First-principles data

Calculations on a pair made of the oxygen vacancy and zirconium-site tantalum in baddeleyite (zirconia) (charge 0, spin 1/2, on the O site with 4 Zr at a mean 2.21 Å, about C1 symmetry, nucleus: Ta with 6 O at 2.03 to 2.22 Å, part of the defect and with the most spin) with r2SCAN on HSE06 geometries (remark: transition-metal guests' couplings missed their lab check; the orbital term is left out, and may be large; the isotropic part lacks core polarization; in a test radical the isotropic part was over 25% off the all-electron value) yield an axial ¹⁸¹Ta hyperfine coupling b (A∥ = a + 2b) of -42.6 MHz.